Calculated properties

r2SCAN meta-GGA predicts that SrScAsO (Pmc21) has a number of electrons in occupied 2p states per O atom of 5.1 and a DOS-weighted average of E − E_VBM over occupied O 2p states of -4.04 eV.

r²SCAN+U gives molybdenum trifluoride (MoF3) (No. 167) an E(VB) − E(VB−1) in the spin channel of the valence-band maximum of 0.04 eV.